Crystal  System  Method  Remark  C_Q(¹⁷O) [MHz]
amorphous InGaZnO4 of low density (4.75 g/cm³)  O atom (bonded to 2 In and 1 Zn; 1.80 Å from the defect) at interstitial H (charge -1; as a hydroxyl; nearest metals Ga at 2.5 Å, Zn at 2.7 Å, In at 2.8 Å, In at 3.1 Å and In at 3.1 Å)  HSE06 on r2SCAN geometries  such values missed their lab check; a learned potential made the glass; metals trap two of the electrons, and in HSE06 such forms are almost never as stable as charge +1; includes a lasting rearrangement of the glass  4.12